Computed values

amorphous InGaZnO4 of low density (5.53 g/cm³), O atom (bonded to 1 In and 2 Ga; 3.11 Å from the defect) at an O vacancy holding one H (charge -1; as H on metal; the missing O was bonded to 1 In and 2 Ga; nearest metals Ga at 1.6 Å, In at 2.3 Å, Ga at 2.6 Å, Zn at 3.5 Å and Ga at 3.5 Å) | r2SCAN meta-GGA (remark: such values missed their lab check; a learned potential made the glass; metals trap two of the electrons, and in HSE06 such forms are almost never as stable as charge +1; includes a lasting rearrangement of the glass) | oxygen-17 quadrupolar coupling C_Q: 3.18 MHz | η (EFG): 0.59